{"compound": "zinc-blende CdTe", "space_group": "F-43m", "system": "temperature: 300", "method": "Boltzmann equation in the hybrid HSE06", "mean lattice thermal conductivity at 300 K by the Boltzmann equation in HSE06 [W/(m K)]": 6.83, "lattice thermal conductivity in its worst direction at 300 K by the Boltzmann equation in HSE06 [W/(m K)]": 6.83, "ratio of the best direction's lattice thermal conductivity to the worst's at 300 K by the Boltzmann equation in HSE06": 1.00, "mean width of the phonons, as a share of their frequency, at 300 K by the Boltzmann equation in HSE06 [%]": 2.20, "observed": "thermal conductivity = 6.28 W/(m K)"}
{"compound": "Al2ScC2", "space_group": "P-3m1, no. 164", "system": "spin-orbit: if heavy", "method": "r²SCAN", "logarithmic mean energy of the phonons that couple in r2SCAN, with any correction for spin-orbit coupling [meV]": 32.0, "London penetration depth without defects in r2SCAN, with any correction for spin-orbit coupling [nm]": 48, "coherence length without defects in r2SCAN, with any correction for spin-orbit coupling [nm]": 2089, "product of λ and the phonons' mean square energy in r2SCAN, with any correction for spin-orbit coupling [meV²]": 622}
{"compound": "InScSb2B3N3Te6", "space_group": "P3, no. 143", "method": "rev-vdW-DF2", "formation energy [eV/atom]": -0.75}
{"compound": "(010)-oriented ordered InSb0.75P0.25 surface", "space_group": "Pmm2, no. 25", "method": "r2SCAN+rVV10", "surface energy [J/m2]": 0.57}